| compound | space group | system | functional | remark | top zone-centre optical mode [cm⁻¹] |
|---|---|---|---|---|---|
| CdZn2O3 | Cmc21 | - | r2SCAN | without LO-TO splitting | 557 |
| ZnSrO2 | P3_121 | - | r2SCAN | without LO-TO splitting | 642 |
| K2SeSO5 | P1 | - | HSE06 | without LO-TO splitting | 1148 |
| Bi2OS2 | P4/nmm | +1.5% (110) biaxial strain | HSE06+D3 | without LO-TO splitting | 490 |
| SnNiF6 | R-3 | uniaxially strained by -1% along [0001] | vdW-DF-C09 | doubtful: it relaxed to a cell whose proportions differ from the given one's by over 8%; without LO-TO splitting | 541 |
| V2CAl | R-3m | - | SevenNet-0 (machine-learned potential) | without LO-TO splitting | 507 |
| V5Fe | P4/mmm | - | MACE-MPA-0 (machine-learned potential) | without LO-TO splitting | 295 |
| Au2RaCl6 | Immm | - | r2SCAN | without LO-TO splitting | 333 |
| Ni8Sn | I4/mmm | -1.5% biaxial strain in the (001) plane | PBEsol | without LO-TO splitting | 293 |
| BiIn4 | P-3m1 | uniaxial ε_[1-100] = +1.6%, ε⊥ = 0 | MACE-MPA-0 (machine-learned potential) | without LO-TO splitting | 87 |
| Ca2PtAuP2 | P-6m2 | - | SevenNet-0 (machine-learned potential) | without LO-TO splitting | 298 |
| Ta6PtAg | Pm-3 | - | PBEsol | without LO-TO splitting | 241 |
| Ga4Ca2Sr | Immm | +3.6% (001) biaxial strain, out-of-plane dimension fixed | PBEsol | doubtful: the k-mesh, or the interpolation on it, may be too coarse; without LO-TO splitting | 194 |
| Ga3Tl2P3S3 | Pm | keeping the Tl2In3P3S3 lattice | HSE06 | without LO-TO splitting | 366 |
| Hg2SeTe | R3m | on the lattice of Cd2SeTe | PBEsol | without LO-TO splitting | 171 |
| NbC | Cmcm | - | r2SCAN | without LO-TO splitting | 575 |